At the HSE12 level, In3Al2AsSb4 (R3m) (at 0.5 GPa) shows an average volume per atom of 30.8 Å³/atom.